amorphous SiO2 with 4.1 OH/nm², band of the bend of OH bonded to Si (mixed with the motion of the slab's own bonds; the lower in wavenumber of 2 such; one mode per cell) at the reacting site before the step O-H* + SiHCl3 → O-SiHCl2* + HCl, 1.5 nm² cell by DFT (PBEsol) (remark: not checked against measurements; one small patch, and a learned potential made the glass; less sure, as it couples to atoms that were held) => infrared intensity (per cell, field normal to the surface) 21 km/mol